Calculated properties

| Compound | Symmetry | System | Method | Result |
|---|---|---|---|---|
| tetragonal Hf2Ti2BiSb | I4mm, no. 107 | - | r²SCAN | lattice constant a 3.992 Å; lattice constant c 15.61 Å |
| triclinic Bi2CN17 | P1, no. 1 | pair arrangement: intermediate | r2SCAN+D3(BJ) | lattice constant a 7.518 Å; lattice constant b 8.819 Å; lattice constant c 10.01 Å; shortest distance between the two C atoms 2.468 Å |
| tetragonal Cs2CuMnCl6 | I4/mmm, no. 139 | - | r²SCAN | lattice constant a 7.211 Å; lattice constant c 9.935 Å; density 3.838 g/cm³; mean distance to the nearest neighbour 2.587 Å; shortest distance between two atoms 2.253 Å |
| monoclinic CdAt3 | C2, no. 5 | Br_At (site 1 of 4), 1/24 substitution | r²SCAN | lattice constant a 13.09 Å; lattice constant b 7.093 Å; lattice constant c 9.420 Å; mean distance from the doped site to its 2 nearest neighbours 2.657 Å; change in volume per atom -0.848 % |
| trigonal TaSi2 (tantalum disilicide) | P3_212, no. 153 | Mg_Ta, 1/9 substitution | r²SCAN | lattice constant a 4.774 Å; lattice constant c 6.615 Å; mean distance from the doped site to its 10 nearest neighbours 2.730 Å; change in volume per atom 0.766 % |
| In3Ga2P4As | I-4m2 | - | r²SCAN | lattice constant a 4.061 Å; lattice constant c 29.04 Å |
| monoclinic K2SnZrSe4 | P2/m, no. 10 | - | r²SCAN | lattice constant a 7.378 Å; lattice constant b 4.108 Å; lattice constant c 7.827 Å |
| hexagonal MoN (molybdenum mononitride) | P6_3/mmc, no. 194 | O_N, 25% O doping | r²SCAN | lattice constant a 2.831 Å; lattice constant c 11.72 Å; mean distance from the doped site to its 6 nearest neighbours 2.289 Å; change in volume per atom 1.404 % |
| monoclinic Mg5VO6 | C2/m, no. 12 | - | HSE06 | lattice constant a 5.172 Å; lattice constant b 8.962 Å; lattice constant c 5.171 Å |
| rhombohedral BaRh2Sb | R-3m, no. 166 | - | r²SCAN | lattice constant a 4.513 Å; lattice constant c 16.83 Å |
| Nb2AlC MAX phase | P6_3/mmc, no. 194 | Pt_Nb, 1/16 substitution | r²SCAN | lattice constant a 3.106 Å; lattice constant c 13.90 Å; mean distance from the doped site to its 3 nearest neighbours 2.468 Å; change in volume per atom -0.308 % |
| tetragonal Ti5In2Sb | I4/mmm, no. 139 | - | r²SCAN | lattice constant a 4.171 Å; lattice constant c 16.83 Å; density 6.699 g/cm³; mean distance to the nearest neighbour 2.915 Å; shortest distance between two atoms 2.903 Å |